crystal	symmetry	functional	Re εr at 633 nm wavelength	optical dielectric constant (imaginary part, 633 nm)
Y₂MgIr₃Si₄	#115	DFT (r2SCAN)	-4.6	13